Compound, Space group, Case, Functional, Remark, Highest zone-center phonon [cm-1]
tetragonal C3Si2, "I41/amd, #141", -, MACE-MPA-0 (machine-learned potential), without LO-TO splitting, 780
rhombohedral In7P2AsSb4, "R3m, #160", -, PBEsol, without LO-TO splitting, 297
tetragonal ordered Y3CdAl0.5In1.5, "I4mm, #107", -, PBEsol, without LO-TO splitting, 229
rhombohedral CaLa2VO6, "R-3, #148", -, PBEsol, without LO-TO splitting, 680
orthorhombic V2MoO8, "Cmm2, #35", -2% uniaxial strain along [001], PBEsol, without LO-TO splitting, 953
trigonal LiIrTe2, "P-3m1, #164", +4.5% shear strain between [11-20] and [1-100], BEEF-vdW, doubtful: the differences between the cells may be largely numerical noise or rounding; without LO-TO splitting, 316
monoclinic Li3TaSe3S, "Cm, #8", -, PBEsol, without LO-TO splitting, 405
tetragonal SnGe5, "P-4m2, #115", -, PBEsol, without LO-TO splitting, 270